DFT results

crystal	case	theory	remark	initial-state Ga 1s binding-energy shift (relative to its element's mean in the defect-free film) [eV]	initial-state Ga 1s binding-energy shift (relative to the same atom without the defect) [eV]
amorphous In-Ga-O with In:Ga = 1:5	Ga atom (bonded to 5 O; 2.40 Å from the defect) at interstitial H (charge +1; as a hydroxyl; nearest metals Ga at 2.4 Å, Ga at 2.5 Å, Ga at 2.7 Å, Ga at 2.7 Å and In at 3.5 Å)	DFT (r2SCAN)	not checked against measurements; a learned potential made the glass; includes a lasting rearrangement of the glass; without the cell's charged background, about 0.2 eV higher per unit of positive charge; with the core hole its sign may differ	0.11	0.01